DFT results

Q: What does HSE06 hybrid DFT give for Ni1 Si3 Ta8 [P422]?
A: The theoretical band gap is 0.0 eV.

Q: What does DFT (PBEsol) give for Ca6 S1 Se1 Te4 [C2/m] (keeping the Sr6SeSTe4 lattice)?
A: The theoretical band gap is 1.7 eV.

Task: estimate the DFT-LDA result for Ag1 Sc1 Zr2 [Pmm2] (keeping the MgScZr2 lattice).
Answer: theoretical band gap 0.0 eV

Q: What does HSE06 hybrid DFT give for SrCa4O5 [C2/m] (-0.8% biaxial strain in the (001) plane)?
A: The theoretical band gap is 5.1 eV.

Q: What does vdW-DF-cx give for As1 In4 P2 Sb1 [R3m]?
A: The theoretical band gap is 0.0 eV.

Q: What does PBE0 give for cubic gallium antimonide (+2.4% shear deformation between [001] and [110])?
A: The theoretical band gap is 1.4 eV.
In experiments on unstrained GaSb (F-43m), the band gap is 0.67 eV (298 K).

Q: What does optB86b-vdW give for YCuSnSe2S [Cc] (+1.2% biaxial strain in the (100) plane)?
A: The theoretical band gap is 1.2 eV.

Task: estimate the HSE06 hybrid DFT result for orthorhombic CsPbBr3 [Pnma] (-0.8% uniaxial strain along [001]).
Answer: theoretical band gap 3.7 eV

Q: What does BEEF-vdW give for S1 Se3 Sn2 [Fmm2]?
A: The theoretical band gap is 0.0 eV.

Q: What does r²SCANh give for Al3 As1 In1 P3 [P3m1]?
A: The theoretical band gap is 2.2 eV.

Task: estimate the HSE06 hybrid DFT result for CGe3 [P-4m2].
Answer: theoretical band gap 0.0 eV

Q: What does r2SCAN meta-GGA give for AuGaSSe [I212121] (on the lattice of AgGaSSe)?
A: The theoretical band gap is 0.4 eV.

Q: What does revM11 give for Cd2 O4 Pt1 [Pbam] (keeping the Ca2PtO4 lattice)?
A: The theoretical band gap is 7.7 eV.

Q: What does revM11 give for Al1 As1 B1 N1 [R3m] ((11-20) in-plane biaxial strain of -3%, no out-of-plane cell relaxation)?
A: The theoretical band gap is 5.3 eV.

Task: estimate the DFT (PBEsol) result for PbSi7C8 [P-4m2].
Answer: theoretical band gap 0.6 eV

Q: What does DD-PBE0+SOC give for Al2Ga3BP6 [Pmm2]?
A: The theoretical band gap is 1.4 eV.